[hybrid DFT (HSE06)] Cs2PdF6 (No. 225): calculated band gap = 4.66 eV
[HSE06+D3(BJ)] TaW2S4Se2 (No. 156), ε_biax = +2.25% in the (0001) plane, all other strains zero: near-Fermi-level density of states (DOS, window half-width ≈ 0.2 eV) = 0.173 states/eV per atom
[rVV10] TiBr2Cl (No. 40): atomic volume = 26.7 Å³/atom
[DFT-PBEsol] NbPd2 (No. 71), 9 GPa: near-Fermi-level density of states (DOS, window half-width ≈ 0.2 eV) = 0.583 states/eV per atom, Fermi velocity averaged over the Fermi surface = 5.853 10⁵ m/s
[DFT-PBEsol] Mg2VO3 (No. 164): heat of formation = -2.38 eV per atom
[PBEsol+DMFT] CoWAs2 (No. 194): largest persistent d-electron local moment in the paramagnet = 0.125 Bohr magnetons, largest unscreened (instantaneous) d-shell local moment = 1.334 Bohr magnetons, quasiparticle mass renormalisation = 1.191
[r²SCAN+D3(BJ)] B2ClBr5 (No. 6): atomic volume = 29.9 Å³/atom
[DFT (LDA)] C3H7NO2Se (No. 19) (remark: doubtful): hole effective mass m_h* harmonically averaged over directions = 6.641 m_0
[hybrid DFT (HSE06)] Co2RhAl (No. 123): magnetic moment per atom = 0.99 Bohr magnetons per atom
[DFT (LDA)] NpGa3 (No. 123), +2.25% [110] uniaxial strain (remark: not the ground state): calculated band gap = 0.00 eV
[r²SCAN+rVV10] PdSeBr (C2/m): conduction-band effective mass = 0.48 m_0
[DFT (LDA)] Y4C3 (No. 220) (remark: doubtful: it includes the strain energy of another functional's geometry): heat of formation = -0.30 eV per atom